Computed values

AsBiS₃ (Pnma, No. 62) by r2SCAN+rVV10 shifted to the HSE06 gap => refractive index at long wavelengths 3.25, electronic permittivity 10.6, refractive index at 589 nm 4.22, birefringence at long wavelengths 0.051, birefringence at 589 nm 0.564, onset of direct absorption at 1 per μm 1.69 eV
KNaO₆Pa₂ (R3, No. 146) by r2SCAN shifted to the HSE06 gap+SOC => refractive index at long wavelengths 1.91, electronic permittivity 3.67, refractive index at 589 nm 1.95, birefringence at long wavelengths 0.001, birefringence at 589 nm 0.000, Abbe number 36
C12H17AlK4O18 (P-1) by r2SCAN+rVV10 shifted to the HSE06 gap => refractive index at long wavelengths 1.57, electronic permittivity 2.45, refractive index at 589 nm 1.58, birefringence at long wavelengths 0.055, birefringence at 589 nm 0.058, Abbe number 65
Fr2ReI6 (Fm-3m) by r2SCAN+rVV10 shifted to the HSE06 gap => refractive index at long wavelengths 2.22, electronic permittivity 4.93, refractive index at 589 nm 2.50, onset of direct absorption at 1 per μm 2.40 eV, calculated onset above band gap 0.30 eV, onset of direct absorption at 10 per μm 2.54 eV
Gd₂N₄U (Pbam, No. 55) by r2SCAN shifted to the HSE06 gap => refractive index at long wavelengths 2.78, electronic permittivity 7.71, refractive index at 589 nm 2.98, birefringence at long wavelengths 0.055, birefringence at 589 nm 0.058, onset of direct absorption at 1 per μm 2.80 eV
Fr₅O₆Pu (C2/m, No. 12) by r2SCAN+rVV10 shifted to the HSE06 gap => refractive index at long wavelengths 1.99, electronic permittivity 3.96, refractive index at 589 nm 2.06, birefringence at long wavelengths 0.030, birefringence at 589 nm 0.034, Abbe number 17
ZnAlON (Pmc21) by r2SCAN shifted to the HSE06 gap => refractive index at long wavelengths 1.98, electronic permittivity 3.90, refractive index at 589 nm 2.03, birefringence at long wavelengths 0.021, birefringence at 589 nm 0.012, onset of direct absorption at 1 per μm 2.88 eV
F₅GaIn₂ (C2/c, No. 15) by r2SCAN+rVV10 shifted to the HSE06 gap => refractive index at long wavelengths 1.98, electronic permittivity 3.93, refractive index at 589 nm 2.12, birefringence at long wavelengths 0.202, birefringence at 589 nm 0.308, Abbe number 8.8
FOP (P2₁, No. 4) by r2SCAN+rVV10 shifted to the HSE06 gap => refractive index at long wavelengths 1.66, electronic permittivity 2.74, refractive index at 589 nm 1.68, birefringence at long wavelengths 0.133, birefringence at 589 nm 0.152, Abbe number 34
CdCl₂Cs₂O₆V₂ (Cm, No. 8) by r2SCAN shifted to the HSE06 gap => refractive index at long wavelengths 1.84, electronic permittivity 3.37, refractive index at 589 nm 1.88, birefringence at long wavelengths 0.082, birefringence at 589 nm 0.084, Abbe number 26
K5AuO2I2 (Pbam) by r2SCAN+rVV10 shifted to the HSE06 gap => refractive index at long wavelengths 1.82, electronic permittivity 3.33, refractive index at 589 nm 1.87, birefringence at long wavelengths 0.042, birefringence at 589 nm 0.050, Abbe number 25
AsCsF₆K₂ (P2₁/c, No. 14) by r2SCAN shifted to the HSE06 gap => refractive index at long wavelengths 1.54, electronic permittivity 2.38, refractive index at 589 nm 1.56, birefringence at long wavelengths 0.005, birefringence at 589 nm 0.006, Abbe number 40
TlPrP2S7 (P21/c) by r2SCAN+rVV10 shifted to the HSE06 gap => refractive index at long wavelengths 2.39, electronic permittivity 5.73, refractive index at 589 nm 2.51, birefringence at long wavelengths 0.058, birefringence at 589 nm 0.072, Abbe number 15
C22H46N6S2 (P-1) by r2SCAN+rVV10 shifted to the HSE06 gap => refractive index at long wavelengths 1.67, electronic permittivity 2.79, refractive index at 589 nm 1.70, birefringence at long wavelengths 0.115, birefringence at 589 nm 0.128, Abbe number 40
NaS₃TcV (P1̄, No. 2) by r2SCAN shifted to the HSE06 gap => refractive index at long wavelengths 3.85, electronic permittivity 14.8, refractive index at 589 nm 2.83, birefringence at long wavelengths 1.974, birefringence at 589 nm 0.200, onset of direct absorption at 1 per μm 0.94 eV
Br₉Nb₂Rb₃ (P6₃/mmc, No. 194) by r2SCAN+rVV10 shifted to the HSE06 gap => refractive index at long wavelengths 2.26, electronic permittivity 5.10, refractive index at 589 nm 1.92, birefringence at long wavelengths 0.602, birefringence at 589 nm 0.181, onset of direct absorption at 1 per μm 1.21 eV
Cl₂K₅NbO₄ (Amm2, No. 38) by r2SCAN shifted to the HSE06 gap => refractive index at long wavelengths 1.63, electronic permittivity 2.65, refractive index at 589 nm 1.65, birefringence at long wavelengths 0.010, birefringence at 589 nm 0.011, Abbe number 42
H₆LaPd₂Rb (C2/c, No. 15) by r2SCAN shifted to the HSE06 gap => refractive index at long wavelengths 2.55, electronic permittivity 6.48, refractive index at 589 nm 2.99, birefringence at long wavelengths 0.469, birefringence at 589 nm 1.676, onset of direct absorption at 1 per μm 1.51 eV
C₅H₆NO₇V₃ (P2₁, No. 4) by r2SCAN+rVV10 shifted to the HSE06 gap => refractive index at long wavelengths 1.90, electronic permittivity 3.59, refractive index at 589 nm 1.97, birefringence at long wavelengths 0.127, birefringence at 589 nm 0.096, Abbe number 13
C₄H₁₄F₂N₂O₁₀P₂U₂ (P1̄, No. 2) by r2SCAN+rVV10 shifted to the HSE06 gap => refractive index at long wavelengths 1.68, electronic permittivity 2.83, refractive index at 589 nm 1.70, birefringence at long wavelengths 0.098, birefringence at 589 nm 0.095, Abbe number 43
GdKO₈Te₂ (Cmcm, No. 63) by r2SCAN shifted to the HSE06 gap => refractive index at long wavelengths 1.91, electronic permittivity 3.63, refractive index at 589 nm 1.94, birefringence at long wavelengths 0.052, birefringence at 589 nm 0.063, Abbe number 33
Be₂Gd₂GeO₇ (P4̄2₁m, No. 113) by r2SCAN shifted to the HSE06 gap => refractive index at long wavelengths 1.85, electronic permittivity 3.43, refractive index at 589 nm 1.87, birefringence at long wavelengths 0.031, birefringence at 589 nm 0.034, Abbe number 57
FeGeHfRu (F4̄3m, No. 216) by r2SCAN shifted to the HSE06 gap => refractive index at long wavelengths 4.53, electronic permittivity 20.5, refractive index at 589 nm 5.77, onset of direct absorption at 1 per μm 1.30 eV, calculated onset above band gap 0.03 eV, onset of direct absorption at 10 per μm 1.94 eV
Na3Si3N5 (P-1) by r2SCAN shifted to the HSE06 gap => refractive index at long wavelengths 1.87, electronic permittivity 3.48, refractive index at 589 nm 1.90, birefringence at long wavelengths 0.058, birefringence at 589 nm 0.061, Abbe number 39